Computed values

dielectric-dependent range-separated hybrid r²SCAN gives antimony atom replacing selenium in a free-standing 2H-WSe2 monolayer a favored charge state with the Fermi energy at the gap centre of -1 e, a maximum stable charge state of 1 e and a stable charge state, min. of -1 e. DFT-HSE06 gives cobalt atom replacing molybdenum in a free-standing 2H-MoS2 monolayer a favored charge state with the Fermi energy at the gap centre of 0.00 e, a maximum stable charge state of 1 e and a stable charge state, min. of -1 e. r²SCAN+rVV10 gives As on S's site in free-standing monolayer 2H-WS2 a favored charge state with the Fermi energy at the gap centre of -1 e. rev-vdW-DF2 gives the Zr_Mo-V_Se defect pair in a free-standing 2H-MoSe2 monolayer a favored charge state with the Fermi energy at the gap centre of -1 e.